| compound | space group | system | method | remark | surface energy [J/m^2] | observed |
|---|---|---|---|---|---|---|
| In | Fm-3m | (001) surface, 7.0 Å film | PET-MAD-S 1.6 (machine-learned potential) | - | 0.37 | In (phase not stated): mean surface energy = 0.674 J/m² (high temperature, printed temperature unit doubtful) |
| rosiaite-type SrSb2O6 | - | (11-20) surface plane, 10.7 Å thick film | PET-OMat-S+D3(BJ) (machine-learned potential) | - | 1.41 | - |
| AlTaO4 | C2/m | (100) surface plane, 5.8 Å thick film | LDA | doubtful: it includes the strain energy of another functional's geometry | 0.97 | - |
| TiVCN | P4/mmm | (110) surface, 6.2 Å film | PBEsol | - | 1.59 | - |
| HfSiC2 | P6_3mc | (11-20) surface plane, 6.7 Å thick film | PBEsol | - | 1.74 | - |
| GaAlN2 | P-4m2 | (100) surface, 4.7 Å film | PBEsol | - | 2.26 | - |
| TiTaCN | R3m | (11-20) surface, 7.7 Å film | BLYP | doubtful: it includes the strain energy of another functional's geometry | 2.60 | - |
| In2GaP3 | Imm2 | (010) surface plane, 18.2 Å thick film | MACE-MPA-0+D3(BJ) (machine-learned potential) | - | 0.85 | - |
| HfZrSe4 | R-3m | (11-20) surface plane, 7.4 Å thick film | r2SCAN | doubtful: it includes the strain energy of another functional's geometry | 0.26 | - |
| Hf2CN | C2/m | (010) surface plane, 8.1 Å thick film | PET-OMat-S (machine-learned potential) | - | 2.93 | - |
| L10 CoPt | - | (110) surface plane, 7.5 Å thick film | PBE | doubtful: it includes the strain energy of another functional's geometry | 2.34 | - |
| FeB-type ZrSi | - | (100) surface plane, 6.9 Å thick film | PBEsol | - | 2.56 | - |
| Rb2Pd3Se4 | Fddd | (010) surface plane, 5.7 Å thick film | r2SCAN | - | 0.71 | - |
| wurtzite AlP | P6_3mc | (10-10) surface plane, 6.7 Å thick film | AM05 | - | 0.82 | - |
| SrSnP | P4/nmm | (100) surface plane, 10.8 Å thick film | PBEsol | - | 0.74 | - |
| Ba2Sb | I4/mmm | (100) surface, 10.6 Å film | PET-OMAD-S (machine-learned potential) | - | 0.27 | - |